Calculated properties

1. Cu₆SeS₅ (P3m1), shear strain of +4.5% between the [0001] and [11̄00] directions: PBEsol mean distance to the closest neighbouring atom 2.214 angstrom, shortest S nearest-neighbour distance 2.109 angstrom, distance from sulfur to the furthest atom in its first coordination sphere 2.350 angstrom
2. brunogeierite (GeFe₂O₄), antiferromagnetic order between adjacent (001) planes: PBEsol density 5.649 g/cm³, mean distance to the closest neighbouring atom 1.876 angstrom [lab value: GeFe2O4 (spinel, Fd-3m): density 5.51 g/cm³ (X-ray density, natural brunogeierite)]
3. anatase TiO2 (I41/amd): r2SCAN theoretical band gap 2.47 eV [lab value: band gap 3.26 eV (anatase)]
4. PbCdS₂O₆ (Pm), biaxially strained by +1.5% in the (001) plane: revPBE theoretical band gap 2.64 eV
5. zinc telluride (F4̄3m), biaxially strained by +0.75% in the (001) plane: SCAN energy difference ΔE with respect to the unstrained lattice 0.584 meV per atom, half-trace of the in-plane stress tensor (compression negative) 0.520 GPa
6. FeNiB (Ima2), -1.2% uniaxial deformation along [010]: PBEsol net magnetic moment μ 0.67 μB per atom
7. AgCuCoSn (F4̄3m), 2.5 GPa: r2SCAN (remark: doubtful) largest local magnetic moment (spin contribution) 1.610 μB
8. MnTe2 (Pa-3): HSE03 (remark: doubtful: the k-mesh, or the interpolation on it, may be too coarse) net magnetic moment μ 0.34 μB per atom
9. WMo2 (P-3m1), -1% biaxial strain in the (0001) plane: r2SCAN (remark: without LO-TO splitting) highest phonon wavenumber at q = 0 (without LO–TO splitting) 251 1/cm
10. Fe₆PtNi (P4/mmm): PBEsol DOS within ~0.2 eV of EF 0.989 states/eV per atom, spin polarization ratio near the Fermi energy -55.38 %, largest local magnetic moment (spin contribution) 2.688 μB
11. FePd₃Ni₃Al (P4̄m2): EAM (force field) GH 39.41 GPa, Young's modulus E in the Hill approximation 107.6 GPa, C11 159.0 GPa, C12 121.1 GPa, C13 119.0 GPa, C33 159.4 GPa
12. Hf2CTe2 (I4/mmm): rev-vdW-DF2 (remark: doubtful) DOS within ~0.2 eV of EF 0.223 states/eV per atom
13. ordered Sn₀.₂₅Si₀.₇₅ (P4̄m2), +1.5% uniaxial deformation along [110]: PBE V/N 24.0 Å³/atom
14. Ba₄As₂O (I4/mmm), in the Ba₄Sb₂O lattice: GLLB-SC theoretical band gap 2.18 eV
15. Li₄In₂GaSb (R3̄m): MACE-MPA-0 (machine-learned potential) lowest Γ-point phonon frequency excluding acoustic modes (imaginary reported as negative) 38.24 1/cm
16. ordered Hf₀.₄Ti₀.₆C (R3̄m), biaxially strained by -1% in the (0001) plane: PBE V/N 11.0 Å³/atom
17. Mg₂H₂GeO₅ (Imm2), in the Mg₂H₂SiO₅ lattice: PBEsol mean distance to the closest neighbouring atom 1.511 angstrom
18. Pb₂BiNbO₆ (P4/mmm): r2SCAN DOS within ~0.2 eV of EF 0.169 states/eV per atom
19. MgCdSSe (P3m1), -0.8% biaxial strain in the (10-10) plane: GW (G₀W₀@PBE) theoretical minimum direct band gap 2.337 eV
20. TaGeSi (Pmc2₁): PBEsol V/N 15.8 Å³/atom
21. Ba₄HfCr₃O₁₂ (Cmmm): PBE+U formation energy per atom -2.84 eV per atom
22. FeCo₂NiB₄ (Pm): PET-OMat-S (machine-learned potential) (remark: without LO-TO splitting) highest phonon wavenumber at q = 0 (without LO–TO splitting) 730 1/cm
23. Ti2VWSi8 (C222), -3% biaxial strain in the (001) plane: r2SCAN cell parameter a 7.914 angstrom, cell length b 8.221 angstrom, cell length c 4.711 angstrom, density 6.016 g/cm³, mean distance to the closest neighbouring atom 2.443 angstrom, shortest W nearest-neighbour distance 2.516 angstrom
24. Mo₂PS₂ (R3̄m), 4.5 GPa: PBE+D3(BJ) V/N 15.0 Å³/atom
25. VRu₂NbO₈ (Pm): r2SCAN net magnetic moment μ 0.11 μB per atom
26. AlVO₃ (R3c): LDA formation energy per atom -2.89 eV per atom
27. KSrCO₃F (P6̄m2), +1.5% uniaxial deformation along [0001]: PBE+D3(BJ)-ATM (remark: without LO-TO splitting) highest phonon wavenumber at q = 0 (without LO–TO splitting) 1406 1/cm
28. AuSn₈Sb (C222), biaxially strained by -2.4% in the (001) plane: PET-OMAD-S (machine-learned potential) energy difference ΔE with respect to the unstrained lattice 5.379 meV per atom, half-trace of the in-plane stress tensor (compression negative) -1.345 GPa
29. NbRu2Al (Fm-3m): r2SCAN formation energy per atom -0.76 eV per atom
30. RuNi₃Si₄ (Pm), biaxially strained by -0.5% in the (001) plane: PBE DOS within ~0.2 eV of EF 0.227 states/eV per atom, energy difference ΔE with respect to the unstrained lattice 0.604 meV per atom, half-trace of the in-plane stress tensor (compression negative) -1.565 GPa
31. InGaCuO4 (R3m): CHGNet 0.3.0 (machine-learned potential) V/N 12.0 Å³/atom
32. Cd6S3Se2Te (P31m), -3% uniaxial strain along [1-100]: PBE energy difference ΔE with respect to the unstrained lattice 3.906 meV per atom, uniaxial stress (tension positive) -1.347 GPa